Simulation summary

Compound	Space group	Case	Functional	Remark	Result	measured
CoTi5	P4/mmm, tetragonal	-	AM05	-	ΔEf -0.1 eV/atom	-
AgScSrTe3	Cmcm, orthorhombic	-	MACE-MPA-0+D3(BJ) (machine-learned potential)	-	Voigt–Reuss–Hill shear modulus 20.72 GPa; VRH-averaged elastic modulus E 53.25 GPa; ν_VRH 0.285; polycrystalline longitudinal sound velocity 3.328 km s⁻¹; speed of sound (shear waves, polycrystal) 1.825 km s⁻¹; Debye temperature from elastic constants 200.1 K	-
AgIO3	R3m, rhombohedral	-	evGW0@r2SCAN	-	theoretical bandgap 3.4 eV	AgIO3 (Pca21): band gap 3.4 eV (approximate value)
O6Sc2SiZn	R3, rhombohedral	-	DFT-PBEsol	-	elastic modulus C13 60.73 GPa; elastic modulus C33 92.17 GPa; elastic modulus C44 63.53 GPa; ν_VRH 0.251; polycrystalline longitudinal sound velocity 6.980 km s⁻¹; speed of sound (shear waves, polycrystal) 4.028 km s⁻¹	-
rutile O2V	P42/mnm, tetragonal	ε_[110] = -1%, uniaxial	PET-OMat-S (machine-learned potential)	doubtful: it relaxed to a cell whose proportions differ from the given one's by over 8%; without LO-TO splitting	highest Γ-point phonon frequency 779 cm^-1	unstrained O2V (low-temperature phase, P21/c): highest zone-centre phonon 710 cm⁻¹ (infrared-active, E perpendicular to a_m, infrared spectroscopy)
KS5Tl	Cm, monoclinic	-	HLE16	-	average high-frequency dielectric constant 3.582; polarization-averaged long-wavelength refractive index 1.893	-
BaNbO6Ta	Cm, monoclinic	-	MACE-MPA-0 (machine-learned potential)	-	compression modulus 81 GPa	-
Tl4AgBr3I2	C2/m	-	DFT-PBEsol	-	theoretical bandgap 1.8 eV	-
GeIrZr	P-6m2, hexagonal	-	mBEEF	-	V/N 16 Å³/atom	-
Cd2S2Se3Zn3	Imm2, orthorhombic	(001)-plane biaxial strain: +1%	DFT-PBEsol	-	energy difference ΔE with respect to the unstrained lattice 0.926 meV atom⁻¹; ⟨σ∥⟩ (tension positive) 0.635 GPa	-
AuNTi3	Pm-3m, cubic	(001)-plane biaxial strain: +1%	PBEsol+DMFT	-	theoretical bandgap 0.0 eV	-
Cl4LiSc	P2/m, monoclinic	-	HSE06+D3	-	theoretical bandgap 4.6 eV	-